{"formula": "H4ZnO2F2", "sg": "C2/m", "xc": "PBE0-1/3", "calculated bandgap [eV]": 8.5}
{"formula": "Ir2SrSi2", "sg": "I4/mmm", "case": "-1.5% uniaxial strain along [100]", "xc": "PET-OMAD-S (machine-learned potential)", "cell volume per atom [A^3/atom]": 17}